1. LiAuCm4O8 in Cmmm, No. 65: r²SCAN mean Bader effective charge QB of Li 0.90 e, mean Bader effective charge QB of Au 0.99 e, mean net atomic charge of curium from Bader analysis 2.09 e, mean Bader effective charge QB of O -1.28 e
2. NbPd14In in P4/mmm, No. 123: r²SCAN average Bader volume per Nb atom 12.5 Å3, average Bader volume per Pd atom 15.6 Å3, average Bader volume per In atom 13.9 Å3
3. CaNiO3 in P63mc: r2SCAN+U band gap pressure coefficient -3.6 meV/GPa, calculated V(dE_g/dV) 0.31 eV, calculated rate of change of the minimum vertical gap with the natural logarithm of volume 0.06 eV, modulus of hydrostatic compression 85.6 GPa
4. La3Ni7Ga4 in C2/m: r²SCAN DOS(EF) 0.53 per eV per atom
5. CaIr2Ga3 in Cmcm, No. 63: r²SCAN unscreened Drude plasma energy 3.76 eV, smallest eigenvalue of the unscreened plasma frequency tensor 3.53 eV, ħω of the lowest plasmon 14.39 eV, plasmonic figure of merit −ε′/ε″ at 633 nm 0.49, fraction of incident sunlight absorbed by an opaque specimen 41 %, light transmittance τv of a 10 nm layer 37 %
6. C11H16Cl2HgN4 in P-1, No. 2: r2SCAN+rVV10 electron effective mass in a direction tilted 17 degrees from the a axis 2.8 m₀, electron effective mass at 17° from the normal to the ab plane 3.6 m₀, effective electron mass along a direction 14° from [010] 10 m₀
7. Ba2Au3Zn4Sn in P-4m2, No. 115: r²SCAN N_5d(EF) of Ba in states/(eV·Ba atom) 0.92, N_5d(EF) of Au in states/(eV·Au atom) 0.067, N_3d(EF) of Zn in states/(eV·Zn atom) 0.007, N_5s(EF) of Sn in states/(eV·Sn atom) 0.047, N_5p(EF) of Sn in states/(eV·Sn atom) 0.60
8. Ti8C3ON4 in R-3m: r²SCAN average Bader volume per Ti atom 7.8 Å3, average Bader volume per C atom 12.3 Å3, average Bader volume per O atom 10.8 Å3, average Bader volume per N atom 11.5 Å3